Simulation summary

We ran r2SCAN on lanthanum palladium silicide (LaPd$_{2}$Si) [Pnma, orthorhombic] and found that its RMS Fermi velocity v$_{F}$,rms is 3.12 10⁵ m/s. We ran HSE06 on GaGeSe [P$\bar{3}$m1, trigonal] and found that its theoretical E$_{g}$ (direct) is 0.99 eV. When calcium lanthanum selenide (CaLa$_{2}$Se$_{4}$) [I$\bar{4}$2d, tetragonal] is calculated with r²SCAN+rVV10, the maximum Brillouin figure of merit n⁷p²/(ρv) is 775 10⁻⁹ m² s/kg, the pressure coefficient of the mean refractive index is 15.68 10⁻³ per GPa, the maximum stress-optic constant C is 11.99 per TPa and the maximum acousto-optical figure of merit n⁶p²/(ρv³) for longitudinal sound waves is 21.91 10⁻¹⁵ s³/kg. We ran r²SCAN+rVV10 on CaCN$_{2}$ [R$\bar{3}$m, rhombohedral] and found that its electron DOS mass is 0.62 m_e, its minimum directional electron effective mass is 0.50 m_e, its largest principal value of the conduction-band effective mass tensor is 0.99 m_e, its energy separation to the next conduction band at the CBM is 2.76 eV, its density of states effective mass of holes m$_{dh}$ is 1.92 m_e and its m$_{h}$* along the lightest direction is 0.59 m_e.